Calculated properties

Q: What does HISS give for interstitial H in amorphous In-Zn oxide (In:Zn = 1:5) (Fermi level at the conduction band minimum, against ½H2) (remark: a learned potential made the glass; the activation energy is too high, to judge by measurements)?
A: The σ(E_f,min + Em,LR) over samples, q = +1 is 0.13 eV.